We ran r²SCAN on MgCoAl4 (Pmma) and found that its shear modulus G is 59 GPa and its tensile modulus is 147 GPa.
When Sc6Zr2O (C2/m) (compare: mixture) is calculated with RPBE, the RPBE band gap is 0.00 eV.